Calculated properties

Formula  Theory  Remark  Bond strength (BDE, 0 K) [eV]
SiFCl2I → SiFClI + Cl (gas phase)  PBE0-D3(BJ)//ωB97X-D3(BJ)  not checked against measurements  4.55